First-principles data

Within CCSD(T)//ωB97X-D3(BJ), the gas-phase dissociation WF5Cl → WF4Cl + F (remark: not checked against measurements; some of this molecule's thresholds have a large triples correction) is found to have a bond dissociation energy at 0 K of 4.63 eV. Within r2SCAN+rVV10, the reaction MoOCl4 → MoOCl3* + Cl* at a full inhibitor layer of butanethiol (bound by BuSH → C4H9S* + ½ H2; 5.9 per nm²), less one molecule per cell, on clean Mo(110) surface (1.54 nm² cell) (remark: an unconfirmed saddle; the inhibitors move aside, over an unknown barrier) is found to have a transition-state Bader charge of the reacting Cl atom of -0.62 e. Within HSE06 on r2SCAN geometries, an O atom (bonded to 4 In; to 3 In without the defect; 3.87 Å from the defect) at an O vacancy (charge +2; the missing O was bonded to 2 In and 1 Zn; nearest metals In at 2.1 Å, Zn at 2.2 Å, In at 2.6 Å, In at 3.3 Å and In at 3.4 Å) in In-Ga-Zn oxide (amorphous, 10:1:1 metal atomic ratio) (remark: such values missed their lab check; a learned potential made the glass) is found to have a C_Q(¹⁷O) of 4.09 MHz. Within r2SCAN+rVV10, the reaction HfCp(NMe2)3 → C11H22HfN3* + H* (by C-H scission; HfCp(NMe2)3 = (cyclopentadienyl)tris(dimethylamido)hafnium) at a full inhibitor layer of hexanethiol (bound by HexSH → C6H13S* + ½ H2; 5.7 per nm²) on clean Ru(0001) surface (1.57 nm² cell) (remark: not checked against measurements; from a constrained structure, not a true saddle; the inhibitors move aside, over an unknown barrier) is found to have a transition-state energy relative to the separated reactants of 6.85 eV, an activation barrier relative to the adsorbed state of 7.33 eV and a ΔETS, inhibited minus uninhibited surface, each at its best site of 9.91 eV. gaseous TaCl4(NSi2H6) (name: tetrachloro(disilylamido)tantalum) was studied in ωB97X-D3(BJ), where its E_ZPE equals 1.738 eV. an SnS-type monolayer of GeS (at +4% strain along the zigzag axis with the other axis held, relaxed from a polar start) was studied in HSE06 on r2SCAN+rVV10 geometries (remark: not checked against measurements), where its calculated Eg equals 2.56 eV. a shorted capacitor of polar (Pca21) Hf0.5Zr0.5O2 (001) between Pt(111) electrodes (8 cation planes thick, ordered alloy, fcc Pt strained to fit the film, abrupt single-domain model, polarization counted from cubic fluorite) was studied in RPBE on r2SCAN+rVV10 geometries (remark: not checked against measurements; the electrode is strained by up to 5.7%; an electrode reconstructed), where its out-of-plane electric field in the film (negative when opposite to the polarization) equals 0.7 MV/cm. An O atom (bonded to 2 In and 1 Ga; 3.62 Å from the defect) at interstitial H (charge -1; as a hydroxyl; nearest metals Zn at 2.3 Å, Zn at 2.4 Å, Ga at 2.5 Å, Ga at 2.6 Å and In at 2.6 Å) in amorphous In-Ga-Zn oxide (In:Ga:Zn = 3:1:1) was studied in DFT-r2SCAN (remark: not checked against measurements; a learned potential made the glass; it may ionize in a larger cell; metals trap two of the electrons, and in HSE06 such forms are almost never as stable as charge +1; without the cell's charged background, about 0.2 eV higher per unit of positive charge; with the core hole its sign may differ), where its O 1s XPS binding energy shift (initial-state approximation) referenced to the mean of all O sites in the defect-free film equals -0.15 eV and its O 1s binding energy shift in the initial-state approximation, relative to the same atom without the defect equals 0.01 eV. Within DFT-HSE06, interstitial Ar in HfO2 (P42/nmc) (remark: this charge state isn't settled) is found to have a nearest-neighbor Ar-O distance (charge state +2) of 2.35 Å, a nearest-neighbor Ar-O distance (charge state 0) of 2.42 Å and a nearest-neighbor Ar-O distance (charge state -1) of 2.43 Å. An ordered monolayer of the phosphonic acid C2H7O3P (R-PO(OH)2 → RPO3H* + H*, R = ethyl, H* on a surface anion) on clean α-Al2O3(0001) surface (2.56 molecules per nm², 1 per cell) was studied in rev-vdW-DF2 (remark: this kind of calculation missed its lab check; protons moved, so the layer isn't quite the equation's product; includes a rearrangement of the surface), where its film thickness from the topmost atom of the uncoated substrate to the topmost atom of the monolayer, ignoring hydrogen equals 5.3 Å. Within PBE0-D3(BJ)//ωB97X-D3(BJ), the gas-phase ion-pair formation e⁻ + IrCp(C2Me2)(CO) → Ir(C2Me2)(CO)⁺ + Cp⁻ + e⁻ (C2Me2: 2-butyne) (remark: not checked against measurements) is found to have a thermodynamic energy threshold E_thr at 0 K of 9.00 eV. thermal atomic layer deposition of TaSi2 on the Si-terminated TaSi2(10-12) surface using TaCp(CO)4 followed by SiH3N(CH3)2 (doses: 10 Pa for 2 s then 100 Pa for 10 s, with 5 s purges) was studied in a mean-field microkinetic model on r2SCAN+rVV10//rev-vdW-DF2 (worse than guessing on published processes) (remark: this model missed its lab check; the model has no sink for the precursor's carbon, so any that stays limits growth; saturation is unsure, as dense layers rebuild the surface; no growth of TaSi2, with solid SiC favoured; that may be false, as this functional puts deposition too far uphill), where its net per-cycle Si growth at 200 °C equals 0.00 atoms/nm², its net per-cycle Ta growth at 200 °C equals 0.00 atoms/nm², its net per-cycle Si growth at 300 °C equals 0.00 atoms/nm², its net per-cycle Ta growth at 300 °C equals 0.00 atoms/nm², its net per-cycle Si growth at 400 °C equals 0.00 atoms/nm² and its net per-cycle Ta growth at 400 °C equals 0.00 atoms/nm². Within RPA+rSE@PBEsol//r2SCAN+rVV10, RuCp2 adsorbed on β-Si3N4(0001) with 6.0 NH2 and 6.0 NH per nm² (coverage 0.67 per nm², intact) (remark: not checked against measurements) is found to have an adsorption energy (negative if bound) of -0.50 eV. The reaction Si-H* + WF6 → Si-WF5* + HF (ligand exchange on a hydrogen-ended surface) on Si0.5Ge0.5(100)-(2×1), with one H on each dimer atom (1.22 nm² cell) was studied in HSE06-D3(BJ)//r2SCAN+rVV10 (remark: not checked against measurements; one random arrangement of the alloy), where its adsorption energy before reaction (negative if bound) equals -0.41 eV, its E_rxn (separated products vs. separated reactants) equals 0.63 eV, its energy change from separated reactants to products still adsorbed on the surface equals 0.53 eV and its product desorption energy equals 0.10 eV. Within HSE06 on r2SCAN+rVV10 geometries, an isolated slab with 6 metal-atom layers built from bulk ferroelectric Pca21 ZrO2 in the (001) orientation (polar axis c, at -3% biaxial strain, with 1 × (OH⁻ added on the positive face and H⁺ added on the negative face) per 25 Å² cell) (remark: not checked against measurements; rough, as the bare film leaves this phase) is found to have a formation energy per pair of surface charges from the clean film and H2O (negative when energetically favoured) of -0.089 eV. Within ωB97M-V//ωB97X-D3(BJ), the reaction Rh(acac) + SiH2Cl2 → Rh(SiH2Cl)(acac)Cl in the gas phase (acac: acetylacetonate) (remark: this method missed its lab check on activation energies; a ground state's spin is unsure) is found to have a Δ‡H at 298 K (triplet PES, referenced to separated reactants) of -57.3 kJ mol⁻¹.